formula  space group  case  measured  theory  ionization potential [eV]
Ba2Gd(BO3)2Cl  P21/m  (101) surface, Cl-terminated, with 2 O beneath, from the bulk band edges  -  DFT-r2SCAN  6.12
orthorhombic yttrium(III) fluoride  -  (101) surface, F-terminated, with F beneath, from the bulk band edges  -  DFT-r2SCAN  9.72
lead sulphide  Pnma  (011) surface, Pb-terminated, with S beneath, from the bulk band edges  PbS (Fm-3m): ionisation energy = 5 eV (photoemission threshold)  r2SCAN+rVV10  4.83
In2AlP3  I-4m2  (001) surface, terminated by half a layer of In, with P and In beneath, from the bulk band edges  -  DFT-r2SCAN  4.57
CaYAuTe3  P21/m  (100) surface, Te-terminated, with Au beneath, from the bulk band edges  -  DFT-HSE06  5.73
Na3In(PO4)2  C2/m  (111) surface, ending in half a plane of Na over O, from the bulk band edges  -  DFT-r2SCAN  6.41
LaFeN2  P3121  (01-12) surface, N-terminated, with N and FeN beneath, from the bulk band edges  -  DFT-r2SCAN  4.19
Mg3HgTe4  P-43m  (210) surface, terminated by Hg (out of MgHg), with half a layer of Te, half a layer of Mg and 2 Te beneath, from the bulk band edges  -  DFT-HSE06  5.88